Simulation summary

* dissociative attachment process e + CrO₂(OH) → O + CrO(OH)⁻ in the gas phase: CCSD(T)//ωB97X-D3(BJ) (remark: not checked against measurements; a large triples correction; spin-contaminated) 0 K thermochemical threshold energy 3.93 eV
* clean TiN(100) surface, inhibitor layer of pyrrole (bound by pyrrole → C4H4N* + ½ H2), 0.6 molecules per nm² in a 1.78 nm² surface cell: r²SCAN+rVV10 mean d(N-Ti) of the bonds to the surface 2.21 Å, average Bader charge on each molecule's largest adsorbed fragment -0.68 e, inhibitor-induced change in the dipole moment of the cell, relative to the uninhibited surface, positive if its positive end points away from the surface -0.34 e Å
* antiparallel bilayer of PtSe2 with its upper layer shifted 5/12 of the cell's long diagonal from AbC CbA stacking, under a vertical pressure of 8 GPa, sites lettered from the bottom, anions in capitals, AbC AcB is at 1/3: r²SCAN+rVV10 (remark: not checked against measurements) relative stacking energy (enthalpy) with AbC AcB set to zero 48.90 meV per unit cell, interlayer gap Δz between the interfacial atomic planes 2.446 Å, potential step (top vacuum minus bottom vacuum) 107.5 mV
* amorphous mixed oxide of indium, gallium and zinc in the atomic proportions 4:2:3, In atom (bonded to 4 O and 1 H; to 4 O without the defect; 2.01 Å from the defect) at interstitial H (charge -1; as H on metal; nearest metals Zn at 1.7 Å, In at 2.0 Å, Zn at 2.4 Å, Ga at 3.2 Å and In at 3.2 Å): DFT-r2SCAN (remark: not checked against measurements; a learned potential made the glass; usually not the lowest form at this charge; without the cell's charged background, about 0.2 eV higher per unit of positive charge; with the core hole its sign may differ) initial-state In 1s core-level binding energy shift relative to the In average in the defect-free film -0.49 eV, initial-state chemical shift of the In 1s XPS binding energy from the same atom's defect-free value -0.21 eV
* surface-fluorinated (1̄11)-oriented monoclinic HfO₂ (fluorine areal density 18.3 nm⁻²), C atom (bonded to O and 2 C; one of 2 alike) of intact adsorbed hexafluoroacetylacetone (enol), θ = 0.76 nm⁻²: r²SCAN ΔSCF on r²SCAN+rVV10 geometries (remark: not checked against measurements; the surface is metastable, as it has a lower form; a bond of the surface opens) change in carbon 1s binding energy from that of carbon bonded to O and 2 C in gaseous hexafluoroacetylacetone at heavy-atom distances of 1.31, 1.36 and 1.52 Å 0.09 eV, initial-state part of the C 1s shift (relative to C bonded to O and 2 C in gaseous Hhfac, 1.31, 1.36 and 1.52 Å from its heavy neighbours) 1.21 eV, final-state (screening) part of the C 1s shift (relative to C bonded to O and 2 C in gaseous Hhfac, 1.31, 1.36 and 1.52 Å from its heavy neighbours) -1.12 eV
* tetragonal PbTiO3 (P4mm), Co on Pb's site: DFT-r2SCAN QTAIM charge of the Co atom with the defect in the +1 charge state 1.44 e
* the intermediate in the aqueous cleavage of the Si-Sn bond of SiH2(OH)-SnH3 (a cluster model of SiGeSn) by water, 3 further explicit waters, in pure water, direct path with no adduct; at this point: with the bond broken and a new group on the center: ωB97M-V/SMD//B3LYP-D4 partial charge on the central Si from IAO population analysis 1.38 e, partial charge on the leaving tin from intrinsic atomic orbital analysis -0.03 e
* one Ir atom on free-standing pristine monolayer h-BN, at 4% biaxial tension: RPBE on r²SCAN+rVV10 geometries (remark: the same calculation in r2SCAN+rVV10 missed its lab check) maximum binding energy over all sites, relative to the free atom (positive = bound) 0.77 eV, transition-state energy relative to the isolated atom, for passage through the sheet 3.02 eV
* wurtzite CdSe (P63mc), As on Cd's site, in the growth that favours it most, with chemical potentials relative to the elements of 0 eV for As and -1.22 eV for Cd: r²SCAN+rVV10 with HSE06 band edges + a polaron self-interaction correction (remark: not checked against measurements) defect formation energy at the valence band maximum (q = 0) 1.61 eV
* surface reaction SiOC(CH₃)(CHC(CH₃)(O))(ads) → acac(ads) + Si(ads) on Rh(111), acac: acetylacetonate: harmonic transition-state theory on RPBE//rev-vdW-DF2 lg(k_fwd/s⁻¹) at 200 °C 4.9, lg(k_fwd/s⁻¹) at 300 °C 6.4, lg(k_fwd/s⁻¹) at 400 °C 7.4, log10 of the reverse rate constant in s⁻¹ at 300 °C, per site at unit coverages 9.5
* gaseous AlH2Me, name: dihydrido(methyl)aluminium: r²SCAN-D4//ωB97X-D3(BJ) (remark: not checked against measurements) adiabatic EA 0.34 eV, vertical photodetachment energy of the anion 0.95 eV
* surface reaction Ti(CH₃CH(CH₂)CH₃)F₃(ads) → Ti(CH₃C(CH₂)CH₃)F₃(ads) + H(ads) on Al-terminated Al₃Ti(110): harmonic transition-state theory on RPBE//rev-vdW-DF2 (remark: the barrier may be too low, as DFT didn't follow the whole path) lg(k_fwd/s⁻¹) at 200 °C 5.8, lg(k_fwd/s⁻¹) at 300 °C 7.0, lg(k_fwd/s⁻¹) at 400 °C 7.9, log10 of the reverse rate constant in s⁻¹ at 300 °C, per site at unit coverages 13.1
* Si–O bond cleavage in Si(OSiH₃)F₂-OSiH₃ (a cluster model of SiO₂) by H₂SO₄ in aqueous solution, 3 extra explicit H2O, [preassociated etchant] = 1 M, associative mechanism: r²SCAN-D4/SMD//B3LYP-D4 (remark: this method missed its lab check) ΔGRC relative to isolated reactants (T = 25 °C) 33.4 kJ mol⁻¹, ΔG_TS1 relative to the sum of the isolated reactants (Si–O bond making, T = 25 °C) 58.9 kJ mol⁻¹, ΔG for forming the first intermediate, an adduct, from the separate reactants at 25 °C 51.3 kJ mol⁻¹, Gibbs free energy of the second intermediate (adduct) relative to the separated reactants at 25 °C 69.0 kJ mol⁻¹, ΔG of the product complex vs. separated reactants (25 °C) 50.2 kJ mol⁻¹
* gaseous GeH2(NHMe2), name: (dimethylamine)dihydridogermanium: ωB97M-V//ωB97X-D3(BJ) cation relaxation energy (E_relaxed − E_neutral geometry) -0.66 eV
* SiMe3(OEt) adsorbed on amorphous SiO2 with 2.1 OSiMe3 and 2.1 OH per nm², molecularly adsorbed at 0.69 per nm²: r²SCAN+rVV10 (remark: one small patch, and a learned potential made the glass; the surface is metastable, as it has a lower form) surface deformation energy 0.21 eV, energy cost of distorting the adsorbate from its free geometry to its adsorbed geometry 0.02 eV, interaction energy between the distorted adsorbate and distorted surface -1.25 eV, nonlocal dispersion component of E_ads -0.54 eV
* Si (Fd3̄m, no. 227), ordered alloy with carbon at a site fraction x = 1/32 on the silicon sublattice, Si₃₁C (I4̄3m), uncharged cell, pure shear stress on (111) along [112̄], other stresses zero: DFT-r2SCAN τ_true(γ = 1.4%) 0.87 GPa, τ_true(γ = 3.5%) 2.11 GPa, τ_true(γ = 7%) 4.00 GPa, τ_true(γ = 10.5%) 5.54 GPa, τ_true(γ = 14%) 6.76 GPa, τ_true(γ = 17.5%) 7.57 GPa
* oxygen vacancy with incorporated nitrogen near the interface between amorphous HfO₂ and the amorphous InGaZn₄O₇ beneath it, 0.2 Å deep in a-HfO₂, measured from interface 1: DFT-HSE06 (remark: one site in one model) net magnetic moment (spin only) in charge state +3 2 μ_B, shortest bond distance from the N atom, to a neighbouring O, charge state +3 1.239 Å, IAO atomic charge of N for the defect in charge state +3 -0.16 e, peak single-atom spin from Hirshfeld population analysis, on N, in the +3 charge state 1.13 μ_B
* gas-phase DI channel e⁻ + HfO(OH)₂ → 2e⁻ + Hf(OH)₂⁺ + O: B2GP-PLYP-D3(BJ)//ωB97X-D3(BJ) (remark: not checked against measurements) 0 K thermochemical threshold energy 13.49 eV
* amorphous In-Zn oxide (In:Zn = 1:5), Zn atom (bonded to 4 O; 2.57 Å from the defect) at interstitial H (charge -1; as a hydroxyl; nearest metals In at 2.3 Å, Zn at 2.4 Å, Zn at 2.5 Å, Zn at 2.5 Å and Zn at 2.6 Å): DFT-r2SCAN (remark: such values missed their lab check; a learned potential made the glass; metals trap two of the electrons, and in HSE06 such forms are almost never as stable as charge +1) ⁶⁷Zn NMR quadrupolar coupling parameter C_Q -20.6 MHz, asymmetry ηQ of the quadrupole coupling tensor 0.32
* amorphous Ta₂O₅ with 4.7 OH/nm², reaction C4H9S* → C4H8 + S* + H* at a full inhibitor layer of butanethiol (bound by BuSH + OH* → C4H9S* + H2O; 3.1 per nm²), 1.27 nm² of surface per supercell: transition-state theory on HSE06-D3(BJ)//r²SCAN+rVV10 (remark: r2SCAN+rVV10 missed its lab check on layers' densities and losses; one patch of a glass that a learned potential made; the slab has a lower form) forward Arrhenius activation energy at 250 °C 1.95 eV, log10(kf/s⁻¹) at 250 °C -5.6, log10 of the reverse rate constant in s⁻¹ at 250 °C 6.6, activation energy from the local Arrhenius slope for gaseous product desorption at 250 °C 0.44 eV, log10(k_des/s⁻¹) of the gaseous product at 250 °C 12.0
* HCl/CoSi₂(111), clean surface, Si-Co-Si trilayer termination, molecularly adsorbed at 0.91 per nm²: r²SCAN+rVV10 Bader charge on the adsorbate (net, positive for electron loss) -0.07 e, work function change upon adsorption 0.40 eV
* amorphous In-Ga-Zn oxide (In:Ga:Zn = 1:3:2), In atom (with a share of the trapped electrons; neighbours O at 2.10, 2.22, 2.30 and 2.49 Å; nearest metal Ga at 2.65 Å; 3.44 Å from the defect) at interstitial H (charge -1; as a hydroxyl; nearest metals Ga at 2.4 Å, Zn at 2.5 Å, Zn at 2.5 Å, Zn at 2.7 Å and Ga at 2.7 Å): LAK ΔSCF on r²SCAN geometries (remark: not checked against measurements; a learned potential made the glass; metals trap two of the electrons, and in HSE06 such forms are almost never as stable as charge +1; includes a lasting rearrangement of the glass; without the cell's charged background, about 0.2 eV higher per unit of positive charge) In 3d core-level shift (CLS) from the mean In binding energy in the pristine film -0.33 eV
* the reaction Ir(acac)* → Ir(CH3C(O)CHC(CH2)O)* + H* on Si-terminated IrSi(011) (axes b < a < c), acac: acetylacetonate: rev-vdW-DF2 (remark: this method puts whole depositions too far uphill) ΔrE for separately adsorbed species -0.06 eV
* GaN (P63mc) with Mg on 1.39% of the Ga sites (6.1×10²⁰ cm⁻³), periodic array of neutral dopants, at the undoped r2SCAN lattice, no spin-orbit coupling: LAK on r²SCAN geometries (remark: not checked against measurements) distance of EF below the VB edge (undoped host, equal number of holes, jellium countercharge) 0.103 eV